Simulation summary

a (101̄7)-oriented rhombohedral Co₈CuHf₃ surface in R3m was studied in r²SCAN, where its surface energy equals 2.5 J/m². a (1 1 0)-oriented orthorhombic Hf₂Sb₃Te surface in Pnnm was studied in r²SCAN+rVV10, where its surface energy equals 0.8 J/m². a (0 0 1)-oriented monoclinic Nb₂Se surface in C2/m was studied in r²SCAN, where its surface energy equals 0.7 J/m². Within r²SCAN+rVV10, a (112̄2)-oriented C14 Be₂Mo surface is found to have a surface energy of 3.5 J/m².